First-principles data

| crystal | functional | remark | result |
|---|---|---|---|
| P63/mmc SrAgP(10-10) on F-43m ScNiSb(100) | r2SCAN+rVV10 | - | ideal work of separation 1.47 J/m²; shortest interatomic distance across the interface 2.31 Å; interfacial dipole energy -0.332 eV |
| P213 CoSi(111) on R-3m GaGeTe(0001) | r2SCAN+rVV10 | this method failed a lab check: work of separation | ideal work of separation 1.05 J/m² |
| Pmc21 AlGaN2(010) [wurtzite (10-10)] on Fdd2 Sr3As4(010), fit 2 | r2SCAN+rVV10 | - | ideal work of separation 1.20 J/m²; shortest interatomic distance across the interface 2.49 Å; interfacial dipole energy 1.51 eV |
| Au (110) on a CuGaTe₂ (110) substrate | r2SCAN+rVV10 | this method failed a lab check: work of separation | ideal work of separation 1.21 J/m² |
| MgI₂ (0001) on an InP (111)B substrate | r2SCAN+rVV10 | - | ideal work of separation 0.253 J/m²; shortest interatomic distance across the interface 3.50 Å; interfacial dipole energy -0.576 eV |
| Ge (100) on a MgSe (100) substrate | r2SCAN+rVV10 | - | ideal work of separation 0.688 J/m²; shortest interatomic distance across the interface 2.80 Å; interfacial dipole energy -0.0181 eV |
| Cu (100) on a MgGeO₃ (110) substrate, fit 2 | r2SCAN+rVV10 | this method failed a lab check: work of separation | ideal work of separation 0.834 J/m² |
| C2/m Sr2Ru3O10(10-1) on Pnma Ir2Si(001) | r2SCAN+rVV10 | - | ideal work of separation 3.02 J/m²; shortest interatomic distance across the interface 1.65 Å; contact potential difference V_CPD 0.136 eV |
| RbSmS₂ (0001) on a SrCN₂ (011̄2) substrate | r2SCAN+rVV10 | - | ideal work of separation 0.179 J/m²; shortest interatomic distance across the interface 3.03 Å; interfacial dipole energy -0.309 eV |
| Mg (0001) on a NbAu₂ (101̄0) substrate | r2SCAN+rVV10 | - | ideal work of separation 3.01 J/m²; shortest interatomic distance across the interface 2.66 Å; contact potential difference V_CPD -1.55 eV |
| Im-3m Na(110) on P63/mcm Zr5Al3C(10-11), fit 2 | r2SCAN+rVV10 | - | ideal work of separation 1.16 J/m²; shortest interatomic distance across the interface 2.46 Å; contact potential difference V_CPD -0.824 eV |
| Ta₂N (0001) on an Au (111) substrate | r2SCAN+rVV10 | - | ideal work of separation 4.48 J/m²; shortest interatomic distance across the interface 2.82 Å; contact potential difference V_CPD -0.0285 eV |
| CaTiO₃ (010) on a cubic ZnS (100) substrate, fit 2 | r2SCAN+rVV10 | - | ideal work of separation 1.16 J/m²; shortest interatomic distance across the interface 1.92 Å; interfacial dipole energy -2.37 eV |
| RbSmSe₂ (101̄4) on a tetragonal BaTiO₃ (100) substrate | r2SCAN+rVV10 | - | ideal work of separation 0.792 J/m²; shortest interatomic distance across the interface 2.28 Å; interfacial dipole energy -0.258 eV |
| ScAlN₂ (100) [wurtzite (11-20)] on an AlN (101̄0) substrate | r2SCAN+rVV10 | - | ideal work of separation 2.05 J/m²; shortest interatomic distance across the interface 1.87 Å; interfacial dipole energy -0.713 eV |
| I4/mmm TiAl3(001) on Fd-3m MgRh2O4(100) | r2SCAN+rVV10 | this method failed a lab check: work of separation | ideal work of separation 5.64 J/m² |
| tetragonal GeO₂ (100) on a Bi₄Si₃O₁₂ (110) substrate | r2SCAN+rVV10 | - | ideal work of separation 0.775 J/m²; shortest interatomic distance across the interface 1.80 Å; interfacial dipole energy 1.12 eV |
| Pm-3m TaIr3(111) on Fddd TiSi2(001) | r2SCAN+rVV10 | - | ideal work of separation 5.12 J/m²; shortest interatomic distance across the interface 2.44 Å; contact potential difference V_CPD 1.80 eV |
| Cu₃TaTe₄ (110) on a CuInS₂ (101) substrate | r2SCAN+rVV10 | - | ideal work of separation 0.669 J/m²; shortest interatomic distance across the interface 2.17 Å; interfacial dipole energy -0.978 eV |
| Pt (100) on a Tm (101̄0) substrate, fit 4 | r2SCAN+rVV10 | - | ideal work of separation 5.74 J/m²; shortest interatomic distance across the interface 2.58 Å; contact potential difference V_CPD 2.25 eV |
| CaSO₄ (010) on a monoclinic BiVO₄ (010) substrate | r2SCAN+rVV10 | - | ideal work of separation 0.654 J/m²; shortest interatomic distance across the interface 2.50 Å; interfacial dipole energy -0.156 eV |
| Pm-3m BaZrO3(100) on I-42d ZnSnAs2(100), fit 2 | r2SCAN+rVV10 | - | ideal work of separation 1.13 J/m²; shortest interatomic distance across the interface 1.99 Å; interfacial dipole energy -0.865 eV |
| Fe₃Al (110) on a bcc W (110) substrate | r2SCAN+rVV10 | - | ideal work of separation 5.17 J/m²; shortest interatomic distance across the interface 2.59 Å; contact potential difference V_CPD -0.265 eV |
| ScAuSn (100) on a tetragonal BaTiO₃ (100) substrate | r2SCAN+rVV10 | - | ideal work of separation 1.71 J/m²; shortest interatomic distance across the interface 2.03 Å; interfacial dipole energy -0.137 eV |
| Ta₂Se (001) on a cubic CdSe (110) substrate | r2SCAN+rVV10 | this method failed a lab check: work of separation | ideal work of separation 0.289 J/m² |
| P63/mmc Zr2N2S(0001) on I41/amd TiO2(101) | r2SCAN+rVV10 | - | ideal work of separation 1.00 J/m²; shortest interatomic distance across the interface 1.96 Å; interfacial dipole energy -0.570 eV |
| HfN (100) on a GaP (110) substrate | r2SCAN+rVV10 | this method failed a lab check: work of separation | ideal work of separation 1.60 J/m² |
| Pbcn Mo2C(010) on P6/mmm LaZn5(11-21) | r2SCAN+rVV10 | - | ideal work of separation 3.46 J/m²; shortest interatomic distance across the interface 2.02 Å |
| PrHg (111) on a Ru (0001) substrate | r2SCAN+rVV10 | - | ideal work of separation 2.97 J/m²; shortest interatomic distance across the interface 2.53 Å; contact potential difference V_CPD -2.50 eV |
| FePt (001) on a Cu₃TaS₄ (100) substrate | r2SCAN+rVV10 | this method failed a lab check: work of separation | ideal work of separation 1.77 J/m² |
| P-4m2 AlGaAs2(100) [zincblende (110)] on Fd-3m Si(110), fit 2 | r2SCAN+rVV10 | - | ideal work of separation 2.59 J/m²; shortest interatomic distance across the interface 2.38 Å; interfacial dipole energy -0.447 eV |
| bilayer Cr3Te4 | r2SCAN+rVV10 | this method failed a lab check: work of separation | W_sep 0.384 J/m² |